First-principles data

compound & symmetry & case & method & remark & E_form [eV per atom] & measured \\
\hline
PbPtBr6 & R-3m & - & PBE & - & -0.62 & - \\
H2CdO2 & P3m1 & - & LDA & - & -1.07 & H2CdO2 (P-3m1): formation enthalpy -560.7 kJ/mol, or -1.162 eV/atom (298 K, precipitate) \\
LiNiP & Pnma & - & PBE & - & -0.69 & - \\
Co3Au3Sn2 & R-3m & - & PET-OMat-S (machine-learned potential) & doubtful: it relaxed to a cell whose proportions differ from the given one's by over 8% & 0.13 & - \\
TiMoSe2Te2 & P-6m2 & - & PBE+D3(BJ) & - & -0.57 & - \\
CuSnO2 & P4mm & - & MACE-MPA-0 (machine-learned potential) & doubtful: it includes the strain energy of another functional's geometry & -0.95 & - \\
YGe2SbTe5 & P3m1 & - & rev-vdW-DF2 & - & -0.46 & - \\
BaSrHfZrO6 & Pmmm & - & r2SCAN & doubtful: it includes the strain energy of another functional's geometry & -3.68 & - \\
Fe4V4Si7 & I4/mmm & - & PBE & - & -0.48 & - \\
ordered Ta0.5Nb0.5P & Pmm2 & - & MACE-MPA-0 (machine-learned potential) & - & -0.93 & - \\
Hf3ZrCN3 & R3m & - & PET-OMat-S (machine-learned potential) & - & -1.63 & - \\
Pt2S2SeTe & Pm & - & PBE+D3(BJ) & - & -0.30 & - \\
Ga3As2Sb & I-4m2 & - & r2SCAN & doubtful: it includes the strain energy of another functional's geometry & -0.34 & - \\
GaScAl2O6 & Pmma & Pmma order with 33% unlike pairs & PBEsol & - & -2.84 & - \\
Pb2HfTiO6 & I4mm & - & LDA & - & -2.86 & - \\
Zn5C2Te & P-62m & - & MACE-MPA-0+D3(BJ) (machine-learned potential) & - & 0.45 & - \\